Simulation summary

(11$\bar{2}$0) YAgSe$_2$ surface (P$\bar{3}$m1), 8.0 Å thick film; optB88-vdW; ionization potential: 5.56 eV
(11$\bar{2}$0) W$_4$C$_3$ surface (R$\bar{3}$m), 7.5 Å thick film; HSE (remark: doubtful: it includes the strain energy of another functional's geometry); surface energy: 2.58 J/m²
ZrMoS$_2$Te$_2$ (Cm); HSE06+D3(BJ); density of states within about 0.4 eV of the Fermi level: 0.380 states/eV per atom
(11$\bar{2}$0) Mg$_2$Ni$_3$In surface (P6$_3$/mmc), 7.6 Å thick film; r²SCAN; density of states within about 0.2 eV of the Fermi level: 0.620 states/eV per atom
(11$\bar{2}$0) lead metastannate surface (R$\bar{3}$), 8.2 Å thick film; r2SCAN+rVV10; ionization potential: 6.43 eV
stibnite antimony sulfide, freestanding sheet, number of layers: 1; DFT-LDA; electron affinity: 4.44 eV
(11$\bar{2}$0) Be$_6$NiZn surface (R$\bar{3}$m), 3.7 Å thick film; HSE12; calculated band gap: 0.00 eV
SrAgIn$_2$ (Cmcm), neutral Sr vacancy defect, 32-atom supercell; HISS; density of states within about 0.4 eV of the Fermi level: 0.330 states/eV per atom
TiTaW$_6$ (P4/mmm), vanadium on the Ta site, 1/4 substitution; OFR2; density of states within about 0.4 eV of the Fermi level: 0.615 states/eV per atom
Zr3In, (0001) film, about 10 Å thick; HISS; work function: 4.10 eV
Sr$_3$Pd$_4$Sb$_4$ (Immm), neutral interstitial Pd, 33-atom supercell; r²SCAN; density of states within about 0.4 eV of the Fermi level: 0.417 states/eV per atom
nickel(II) telluride (R3m), Se on the Te site, 1/15 substitution; r2SCAN+SOC; density of states within about 0.4 eV of the Fermi level: 0.528 states/eV per atom